Computed values

Compound	Space group	System	Functional	Remark	Result
pristine Ru(0001) slab	-	band of the bend of CH bonded to two C, Pt and Ru (the highest in wavenumber of 8 such; one mode per cell) at the reacting site after the step Pt(MeCp)Me3 → C9H15Pt* + H* (Pt(MeCp)Me3 dissociates at a C-H bond of the ring's methyl), cell covering 1.0 square nanometres	r2SCAN+rVV10	such values missed their lab check in r2SCAN+rVV10; the product may have lower forms	harmonic wavenumber 1399 cm-1
OH-terminated amorphous SiO2 (4.1 OH nm⁻²)	-	band of the rock of CH3 bonded to N (the lower in wavenumber of 2 such; one mode per cell) at the reacting site after the step (O)2Hf(NEtMe)2* + H2O → (O)2Hf(NEtMe)(OH)* + HNEtMe (earlier: Hf(NEtMe)4 binds at O-H and loses NEtMe as HNEtMe, then the grafted group loses NEtMe as HNEtMe to another O-H), cell covering 1.5 square nanometres	r2SCAN+rVV10	such values missed their lab check in r2SCAN+rVV10; one small patch, and a learned potential made the glass; the product may have lower forms	harmonic wavenumber 1131 cm-1
β-phase Si3N4 (0001) surface with areal densities of 6.0 NH2/nm² and 6.0 NH/nm²	-	gain peak (mostly the N-H stretch of hydrogen-bonded NH bonded to two Si) in the infrared difference spectrum (after less before, reacting groups only, field normal to the surface, 20 cm-1 line width) of the step N-H* + HfI4 → N-HfI3* + HI, cell covering 1.5 square nanometres	r2SCAN+rVV10	such values missed their lab check in r2SCAN+rVV10; the product may have lower forms	harmonic wavenumber 3105 cm-1
dimerized Si(100) slab (2×1 reconstruction, one terminal H per dimer atom)	-	band of the symmetric B-H stretch of BH2 bonded to B (one mode per cell) at the reacting site after the step Si-H* + B2H6 → Si-B2H5* + H2, cell covering 1.2 square nanometres	PBEsol	the product may have lower forms	harmonic wavenumber 2511 cm-1
adsorbate-free Ge(100) with tilted dimers in a p(2×2) arrangement	-	band of the N-C stretch of CH3 bonded to N (mixed with the C-C stretch of CH3 bonded to C; the 3rd highest in wavenumber of 3 such; 3 modes per cell) at the reacting site after the step Hf(NEtMe)4 → Hf(NEtMe)3* + NEtMe*, cell covering 1.3 square nanometres	rev-vdW-DF2	the product may have lower forms	harmonic wavenumber (intensity-weighted mean) 975 cm-1
wurtzite GaN	P63mc	B on Ga's site next to interstitial F, charge -1, C3v symmetry, local vibrational mode: the highest of 7, shared by the defect's B and F	PBEsol at r2SCAN's lattice	-	harmonic wavenumber 1136 cm-1
bixbyite In2O3	-	N at the O position next to W at the In position (NO–WIn), charge +2, C1 symmetry, local vibrational mode: the 3rd highest of 6, mostly of atoms other than the defect's N	HSE06 at r2SCAN's lattice	its lab check passed, but had no case like this; may lie within the host's longitudinal optical band	harmonic wavenumber 653 cm-1
hydroxylated monoclinic HfO2(-111), with 2.3 terminal OH and 2.3 bridging OH per nm²	-	band of the O-H stretch of weakly hydrogen-bonded OH bonded to Hf (2 modes per cell) at the reacting site after the step Mo(CO)6 → Mo(CO)5* + CO, 1.3 nm² cell	r2SCAN+rVV10	such values missed their lab check in r2SCAN+rVV10; the product may have lower forms	harmonic wavenumber (intensity-weighted mean) 3801 cm-1; harmonic wavenumber with D in place of H 2766 cm-1
clean α-Al2O3(0001) surface	-	band of the rock of CH3 bonded to N (the 2nd highest in wavenumber of 4 such; one mode per cell) at the reacting site after the step SiMe2(NMe2)2 → SiMe2(NMe2)* + NMe2*, cell covering 1.4 square nanometres	rev-vdW-DF2	such values missed their lab check in r2SCAN+rVV10; other bonds also changed, which the equation doesn't show; the product may have lower forms	harmonic wavenumber 1205 cm-1
pristine Ir(111) slab	-	band of the bend of CH bonded to two C and Ir (mixed with the C-C stretch of CH bonded to two C and Ir; bend of CH bonded to two C and Ru; the 3rd highest in wavenumber of 5 such; 2 modes per cell) at the reacting site after the step RuCp2 → Ru(C5H5)* + C5H5*, cell covering 1.0 square nanometres	r2SCAN+rVV10	such values missed their lab check in r2SCAN+rVV10; the product may have lower forms	harmonic wavenumber (intensity-weighted mean) 1062 cm-1
OH-terminated amorphous InGaZnO4 (6.9 OH nm⁻²)	-	band of the antisymmetric C-H stretch of CH3 bonded to C (4 modes per cell) at the reacting site before the step O-AlMe(OiPr)* + H2O → O-Al(OH)(OiPr)* + CH4 (earlier: AlMe2(OiPr) monomer binds at O-H and loses Me as CH4), cell covering 1.2 square nanometres	r2SCAN+rVV10	such values missed their lab check in r2SCAN+rVV10; one small patch, and a learned potential made the glass	harmonic wavenumber (intensity-weighted mean) 3095 cm-1; anharmonic wavenumber (Morse estimate) 2968 cm-1; harmonic wavenumber with D in place of H 2292 cm-1
zinc-blende GaAs	-	Si at the As position next to an interstitial Li atom (Si_As–Li_i), charge 0, C3v symmetry, local vibrational mode: the 2nd highest of 4, shared by the defect's Si and Li, 2-fold degenerate	PBEsol at r2SCAN's lattice	-	harmonic wavenumber (64-site cell, one k-point) 366 cm-1
4H-SiC	-	C interstitial next to an interstitial O atom (C_i–O_i), 4H polytype, charge -2, C1 symmetry, local vibrational mode: the 2nd highest of 4 found about its light atoms	RPBE at r2SCAN's lattice	-	harmonic wavenumber 1082 cm-1